DFT-HSE06 predicts that MgCdVO4 in Cm, no. 8 (remark: doubtful: the cell and its end members may not have kept one structure) has an energy of mixing ΔE_mix (reference states: Mg2VO4 and Cd2VO4, both in space group C2/m) of 13.16 meV/atom.